DFT results

alpha-AlLiO2(10-14) slab
functional: DFT (r2SCAN)
ionization potential: 6.19 eV

Ta2Sn3Zn2O13(100) slab (P-1)
functional: DFT (r2SCAN)
ionization potential: 3.99 eV

double perovskite WZnBa2O6(110) slab
functional: DFT (r2SCAN)
ionization potential: 5.79 eV

ordered ZnTe0.5Se0.5(11-20) slab (R3m)
functional: r2SCAN+rVV10
ionization potential: 5.53 eV

ordered In0.2Ga0.8Sb(120) slab (I-4)
functional: DFT (r2SCAN)
ionization potential: 4.71 eV

CdSnO2(OH)2 (C2/m), (100) surface
functional: DFT (r2SCAN)
ionization potential: 5.84 eV

HfGe2N4(110) slab (P4_122)
functional: DFT (r2SCAN)
ionization potential: 4.85 eV

B2Te3O12(0001) slab (R-3m)
functional: DFT (r2SCAN)
ionization potential: 8.38 eV

BiLi2SbO6(11-1) slab (P2/c)
functional: DFT (r2SCAN)
ionization potential: 5.53 eV

MgCa3Te4(01-18) slab (R-3m)
functional: r2SCAN+rVV10
ionization potential: 4.96 eV

CdZn3N2H4F6(100) slab (Pmn2_1)
functional: DFT (r2SCAN)
ionization potential: 6.47 eV

Bi2Mg2Ba(01-11) slab (P-3m1)
functional: r2SCAN+rVV10
ionization potential: 3.84 eV